Computed values

Calculations on Zn$_{2}$Cu$_{3}$Sr$_{2}$ (C2/m, #12) with DFT-r2SCAN yield a closest Cu–Zn contact distance of 2.48 Å and a closest Sr–Cu contact distance of 3.08 Å.
Calculations on Ba2RhAgIn6 (P-3m1) with DFT-r2SCAN yield a closest Rh–In contact distance of 2.66 Å, a closest Ag–In contact distance of 2.87 Å and a closest Ba–In contact distance of 3.55 Å.
With DFT-r2SCAN, we obtain for InPt$_{5}$Te (P4/mmm, #123) a closest Pt–Te contact distance of 2.72 Å and a closest Pt–In contact distance of 2.83 Å.
With DFT-r2SCAN, we obtain for HgRb$_{2}$CsF$_{5}$ (I4/mcm, #140) a closest Hg–F contact distance of 2.16 Å, a closest Rb–F contact distance of 2.71 Å and a closest Cs–F contact distance of 3.24 Å.
With r²SCAN+rVV10, we obtain for C$_{6}$H$_{6}$BrNO$_{2}$ (P2$_{1}$/c, #14) a closest H–O contact distance of 1.01 Å, a closest H–N contact distance of 1.04 Å, a closest C–H contact distance of 1.08 Å, a closest C–O contact distance of 1.21 Å, a shortest C–C bond length of 1.38 Å and a closest H–Br contact distance of 2.08 Å.
Calculations on PtMg (P4/mmm, #123) with DFT-r2SCAN yield a closest Mg–Pt contact distance of 2.72 Å.
With DFT-r2SCAN, we obtain for AuYBaS$_{3}$ (Cmcm, #63) a closest Au–S contact distance of 2.46 Å, a closest Y–S contact distance of 2.78 Å and a closest Ba–S contact distance of 3.11 Å.
With DFT-r2SCAN, we obtain for orthorhombic KSCN a closest C–N contact distance of 1.18 Å, a closest C–S contact distance of 1.63 Å and a closest K–N contact distance of 2.96 Å.
With r²SCAN+rVV10, we obtain for Nb$_{2}$Cs$_{3}$Br$_{9}$ (P6$_{3}$/mmc, #194) a closest Nb–Br contact distance of 2.61 Å and a closest Cs–Br contact distance of 3.65 Å.
With DFT-r2SCAN, we obtain for Ti3Mo2 (I4/mmm) a closest Ti–Mo contact distance of 2.65 Å.
Calculations on TiSnBi (Fddd) with DFT-r2SCAN yield a shortest Ti–Ti bond length of 2.87 Å, a closest Ti–Sn contact distance of 2.92 Å and a closest Ti–Bi contact distance of 2.98 Å.
With DFT-r2SCAN, we obtain for Ru$_{5}$V$_{4}$Si (P4/mmm, #123) a closest Ru–Si contact distance of 2.53 Å and a closest V–Ru contact distance of 2.57 Å.
Calculations on La3ZnSi3 (Imm2) with DFT-r2SCAN yield a closest Zn–Si contact distance of 2.41 Å, a shortest Si–Si bond length of 2.46 Å and a closest La–Si contact distance of 3.17 Å.
Calculations on CrWNb$_{2}$ (P4/mmm, #123) with DFT-r2SCAN yield a closest Nb–Cr contact distance of 2.72 Å and a closest Nb–W contact distance of 2.77 Å.
Calculations on ZnPdBaAs$_{2}$ (I$\bar{4}$m2, #119) with DFT-r2SCAN yield a closest Pd–As contact distance of 2.55 Å, a closest Zn–As contact distance of 2.55 Å and a closest Ba–As contact distance of 3.44 Å.
With DFT-r2SCAN, we obtain for Ni$_{2}$Y$_{3}$Ge$_{7}$ (Cmmm, #65) a closest Ni–Ge contact distance of 2.30 Å and a closest Y–Ge contact distance of 2.96 Å.
Calculations on Ni$_{2}$KS$_{3}$ (R$\bar{3}$m, #166) with DFT-r2SCAN yield a closest Ni–S contact distance of 2.19 Å and a closest K–S contact distance of 3.26 Å.
With DFT-r2SCAN, we obtain for SnAg$_{2}$Ca$_{8}$ (C2/m, #12) a closest Ca–Ag contact distance of 3.05 Å and a closest Ca–Sn contact distance of 3.33 Å.
With DFT-r2SCAN, we obtain for Zn$_{3}$Ni$_{12}$Cr (P4/mmm, #123) a closest Cr–Ni contact distance of 2.48 Å, a shortest Ni–Ni bond length of 2.48 Å and a closest Ni–Zn contact distance of 2.49 Å.
With DFT-r2SCAN, we obtain for PbVO$_{6}$P (P2$_{1}$/c, #14) a closest P–O contact distance of 1.53 Å, a closest V–O contact distance of 1.63 Å and a closest Pb–O contact distance of 2.39 Å.
With DFT-r2SCAN, we obtain for NiZr$_{2}$SiP (P6$_{3}$/mmc, #194) a closest Ni–Si contact distance of 2.22 Å and a closest Zr–P contact distance of 2.65 Å.
Calculations on Ag$_{2}$Y$_{13}$ (P$\bar{1}$, #2) with DFT-r2SCAN yield a closest Y–Ag contact distance of 3.03 Å and a shortest Y–Y bond length of 3.29 Å.
Calculations on Y4AuC2S (P-6m2) with DFT-r2SCAN yield a closest Y–C contact distance of 2.51 Å, a closest Y–S contact distance of 2.84 Å and a closest Y–Au contact distance of 3.02 Å.
Calculations on Al$_{3}$Rh$_{7}$ (C2/m, #12) with DFT-r2SCAN yield a closest Rh–Al contact distance of 2.48 Å.
With DFT-r2SCAN, we obtain for Bi$_{2}$AgF$_{11}$ (Ibam, #72) a closest Bi–F contact distance of 2.02 Å and a closest Ag–F contact distance of 2.31 Å.
Calculations on Ba2UAs3 (C2/m) with r²SCAN+rVV10 yield a closest U–As contact distance of 2.88 Å and a closest Ba–As contact distance of 3.17 Å.
With r²SCAN+rVV10, we obtain for Ba$_{3}$SiN$_{3}$ (Cmce, #64) a closest Si–N contact distance of 1.75 Å and a closest Ba–N contact distance of 2.60 Å.
Calculations on InIr$_{2}$La$_{5}$ (I4/mcm, #140) with DFT-r2SCAN yield a closest La–Ir contact distance of 2.96 Å and a closest La–In contact distance of 3.50 Å.
Calculations on Sm$_{2}$H$_{4}$S (R$\bar{3}$m, #166) with DFT-r2SCAN yield a closest Sm–H contact distance of 2.22 Å and a closest Sm–S contact distance of 2.91 Å.
With DFT-r2SCAN, we obtain for SnPd$_{8}$Te$_{2}$ (Cm, #8) a closest Pd–Te contact distance of 2.61 Å and a closest Pd–Sn contact distance of 2.66 Å.
Calculations on ScIrPtGa (Pmmm) with DFT-r2SCAN yield a closest Pt–Ga contact distance of 2.74 Å and a closest Sc–Ir contact distance of 2.74 Å.
Calculations on In$_{7}$AgLa$_{2}$ (P4mm, #99) with DFT-r2SCAN yield a closest Ag–In contact distance of 2.62 Å, a shortest In–In bond length of 2.72 Å and a closest La–In contact distance of 3.56 Å.